PBEsol predicts that the (10-11) surface of Y4SeS2 (R-3m) (10.0 Å film) has a surface energy σ of 1.20 J/m2.

r2SCAN predicts that HfTa4N4 (No. 87) has a density of states within about 0.4 eV of the Fermi energy of 0.375 states/eV per atom.

r2SCAN predicts that the (110) face of Sr2MgAu (No. 123) (film thickness 8.1 Å) (remark: doubtful) has a density of states within about 0.2 eV of the Fermi energy of 0.875 states/eV per atom.

PET-OMat-S (machine-learned potential) predicts that MgZrSb2 (P-3m1) has a G_VRH of 24.90 GPa, an E_Hill of 65.66 GPa, a C11 of 76.26 GPa, a C12 of 45.07 GPa, a C13 of 53.07 GPa and a C33 of 95.06 GPa.

LC-ωPBE gives CdZnPbGeAs4 (No. 82) a calculated VBM–CBM gap of 3.94 eV.

HSE06 gives Ag incorporated on the Hg sublattice in HgGeF6 (No. 148) (1/4 substitution) (remark: doubtful) a calculated largest energy gap near the Fermi level of 2.272 eV.

r2SCAN predicts that the (100) face of SrTaIr (No. 129) (film thickness 4.5 Å) (remark: doubtful) has a density of states within about 0.2 eV of the Fermi energy of 1.028 states/eV per atom.

r2SCAN+D3(BJ) gives Ba2SrB2O6 (No. 12) an average electron effective mass of 0.65 m0.